Simulation summary

When Mo2NbTi2 (R-3m) is calculated with r2SCAN, the inverse volume compressibility is 176 GPa.